{"compound": "Mg6Cd2InSe9", "space_group": "P1", "system": "temperature: 300, phases: crystal", "method": "r2SCAN meta-GGA", "DFT-MD volume of the crystalline solid at 300 K [A^3/atom]": 27.58}
{"compound": "MgBeSi₂N₄", "space_group": "Pc, #7", "method": "an optimally tuned hybrid", "calculated band gap [eV]": 7.23}
{"compound": "Ca5Ge2Te2", "space_group": "Cmce", "method": "r2SCANh", "volume [A^3/atom]": 28.1}
{"compound": "Cs2Mg25H52", "space_group": "I-42m", "method": "HSE06 hybrid DFT", "calculated direct band gap [eV]": 4.53}
{"compound": "Ca₂NiCuAs₂", "space_group": "P6̄m2, #187", "method": "HSE06 hybrid DFT", "enthalpy of formation [eV atom⁻¹]": -0.89}
{"compound": "NaLa2Lu3", "space_group": "P-3m1", "method": "r2SCAN meta-GGA", "volume [A^3/atom]": 33.0}
{"compound": "NaTh₂S₃", "space_group": "R3̄m, #166", "method": "r2SCAN meta-GGA", "remark": "the magnetic order is undecided", "net spin moment [μB/atom]": 0.00}
{"compound": "CsBa₂Pu₂O₆F", "space_group": "Cmcm, #63", "method": "r2SCAN+rVV10", "enthalpy of formation [eV atom⁻¹]": -3.23}
{"compound": "BaCoGeO", "space_group": "P4/nmm, #129", "method": "r2SCAN+rVV10", "shear modulus G [GPa]": 51, "elastic modulus (E) [GPa]": 131}
{"compound": "(011̄2) RbBO₂ surface", "space_group": "R3̄c, #167", "method": "r2SCAN meta-GGA", "specific surface energy [J m-2]": 0.27}
{"compound": "Ba₂CeYTi₂N₆", "space_group": "P2₁, #4", "method": "HSE06 hybrid DFT", "calculated direct band gap [eV]": 1.89, "calculated Eg^SOC [eV]": 1.84}
{"compound": "ThRu₂Be₂", "space_group": "Fddd, #70", "method": "r2SCAN meta-GGA", "enthalpy of formation [eV atom⁻¹]": -0.30}
{"compound": "SrAgVO₄", "space_group": "P2₁/c, #14", "method": "r2SCAN meta-GGA", "enthalpy of formation [eV atom⁻¹]": -2.41}
{"compound": "(110) BaIrSi₃ surface", "space_group": "I4mm, #107", "method": "r2SCAN meta-GGA", "workfunction [eV]": 3.36}
{"compound": "TaVB₂", "space_group": "Pbcm, #57", "system": "dilute-limit Cu incorporation", "method": "r2SCAN meta-GGA", "copper heat of solution [eV]": 1.87, "solution energy of Cu at the solubility limit [eV]": 1.87, "ΔV per Cu atom [Å³]": 7.8, "change in heat of solution ΔH_sol on going from the elemental reference to saturation [eV]": 0.00}
{"compound": "Mg2GaSbN4", "space_group": "Pc", "method": "r2SCAN+rVV10", "enthalpy of formation [eV atom⁻¹]": -0.63}
{"compound": "KTi8Nb4TlPb2Sn3", "space_group": "C2/m", "method": "r2SCAN+rVV10", "enthalpy of formation [eV atom⁻¹]": -0.26}
{"compound": "(011̄2) Mn₄ScN₅ surface", "space_group": "P3m1, #156", "method": "r2SCAN meta-GGA", "specific surface energy [J m-2]": 1.15}
{"compound": "Zr₂PtC", "space_group": "Cmcm, #63", "method": "GGA-PBEsol", "volume [A^3/atom]": 15.6}
{"compound": "Fe₁₉As₁₀", "space_group": "P4, #75", "method": "r2SCAN meta-GGA", "enthalpy of formation [eV atom⁻¹]": -0.04}
{"compound": "Y7Sb3Se6", "space_group": "P-31m", "method": "r2SCAN+rVV10", "shear modulus G [GPa]": 33, "elastic modulus (E) [GPa]": 80}
{"compound": "Ca₆Mg₂As₂Te₅", "space_group": "R3̄m, #166", "method": "r2SCAN+rVV10", "net spin moment [μB/atom]": 0.00}
{"compound": "Hf₂Zr₃Ge₅", "space_group": "Cmcm, #63", "method": "r2SCAN meta-GGA", "theoretical density [g/cm^3]": 8.92, "signed distance to the hull of all other phases (positive above) [meV atom⁻¹]": 27, "E_coh [eV atom⁻¹]": 5.70, "density of states at the Fermi level [per eV per atom]": 0.31}
{"compound": "Li2AgAlAs2", "space_group": "I-42d", "system": "interstitial H", "method": "the study of a defect (r2SCAN+rVV10, against HSE06's band edges)", "defect formation energy at mid-gap under the most favorable growth conditions [eV]": 2.00}
{"compound": "Rh₅Bi₈", "space_group": "C2/m, #12", "method": "r2SCAN+rVV10", "shear modulus G [GPa]": 32, "elastic modulus (E) [GPa]": 86}
{"compound": "Zn₂SnSiAs₄", "space_group": "I4̄, #82", "method": "r2SCAN+rVV10", "shear modulus G [GPa]": 41, "elastic modulus (E) [GPa]": 103}
{"compound": "Ti₃Nb₂N₆", "space_group": "P3̄m1, #164", "method": "r2SCAN meta-GGA", "bulk elastic modulus [GPa]": 304}
{"compound": "Ta₃Co₂OsN", "space_group": "Fd3̄m, #227", "system": "without spin polarization", "method": "r2SCAN meta-GGA", "enthalpy of formation [eV atom⁻¹]": -0.54}
{"compound": "MoIn₃₁Sn₁₆SbTe₁₅", "space_group": "P1, #1", "method": "r2SCAN+rVV10", "theoretical density [g/cm^3]": 5.53, "signed distance to the hull of all other phases (positive above) [meV atom⁻¹]": 69, "E_coh [eV atom⁻¹]": 3.02, "density of states at the Fermi level [per eV per atom]": 0.00}
{"compound": "AlSiCN", "space_group": "Pca2₁, #29", "method": "HSE06 hybrid DFT", "calculated direct band gap [eV]": 3.67}
{"compound": "LiSi2N3", "space_group": "Cc", "method": "r2SCAN meta-GGA", "theoretical density [g/cm^3]": 3.06, "signed distance to the hull of all other phases (positive above) [meV atom⁻¹]": 59, "E_coh [eV atom⁻¹]": 5.48}
{"compound": "Y₁₁HfGe₆Se₆", "space_group": "C2, #5", "method": "HSE06 hybrid DFT", "volume [A^3/atom]": 24.3}